## a-InGaZnO₄, In atom (bonded to 6 O; 2.62 Å from the defect) at interstitial H (charge +1; as a hydroxyl; nearest metals In at 2.4 Å, In at 2.6 Å, Ga at 2.9 Å, In at 3.0 Å and Ga at 3.1 Å)
LAK on r2SCAN geometries results
remark: such values missed their lab check, which had only other elements; a learned potential made the glass
C_Q (e²qQ/h) of ¹¹⁵In: -207 MHz